N substituting for O in NaO4I (space group C2/c) (1 in 16) was studied in r2SCAN meta-GGA (remark: doubtful), where its substitution energy equals 4.6 eV.
N substituting for S (site 2 of 3) in TiS3 (space group P21/m) (1 in 24) was studied in DFT-LDA (remark: doubtful: it includes the strain energy of another functional's geometry), where its substitution energy equals 2.4 eV.
the rhombohedral Pb2SSe (11-20) surface (space group R-3m, rhombohedral) (8.5 Å thick film) was studied in DFT-LDA, where its ionization potential equals 4.9 eV.
A freestanding sheet of 3R-MoS2 (3-layer stack) was studied in PBE+D3(BJ), where its cleavage energy equals 0.6 J/m².
Within GGA-PBE, N substituting for O (3-fold site) in SrAg4PbO4 (space group C2) (1 in 12) is found to have a net spin moment of the cell of 1 μB and a largest spin moment on one atom of 0.439 μB.
As at the Se position in trigonal La2O2Se (space group P-3m1, trigonal) (substituted fraction x = 1/6) was studied in MACE-MPA-0 (machine-learned potential), where its substitution energy equals 2.3 eV.
rhombohedral LiFe6Si3Ge (space group R3m, rhombohedral) was studied in PW91, where its density of states within about 0.4 eV of the Fermi level equals 0.746 states/eV per atom, its spin polarisation near the Fermi level equals -58.16 % and its largest spin moment on one atom equals 1.546 μB.
Within MACE-MPA-0 (machine-learned potential), a neutral S vacancy (site 2 of 3) in hexagonal Mo2S3Se (space group P-6m2, hexagonal) (supercell size: 36 atoms, reference: pure elements) (remark: doubtful: it includes the strain energy of another functional's geometry) is found to have a defect formation energy of 2.4 eV.
the rhombohedral GaAlAs2 (11-20) surface (space group R3m, rhombohedral) (8.0 Å thick film) was studied in r2SCAN meta-GGA, where its ionization potential equals 5.4 eV.
cubic NiSiAs (space group F-43m, cubic) was studied in DFT-LDA, where its energy of formation equals -0.2 eV per atom.
Within MACE-MPA-0 (machine-learned potential), the (001) surface of beta-TaNO (space group P21/c) (10.1 Å film) is found to have a surface energy of 1.4 J/m².
A sheet of BiSb3Te4Se2 was studied in HSEsol, where its calculated widest gap near the Fermi level equals 1.188 eV and its calculated gap between filled and empty levels equals 1.188 eV.